DFT results

## bare Si(001)-2×1, band of the symmetric Si-Cl stretch of Cl bonded to Si (one mode per cell) at the reacting site after the step SiH2Cl2(g) → SiHCl2* + H* (at the two atoms of one dimer (bare Ge and bare Ge)), lateral cell size 2.4 nm²
rev-vdW-DF2 results
remark: not checked against measurements; the product may have lower forms
infrared intensity (per cell, field normal to the surface): 39 km/mol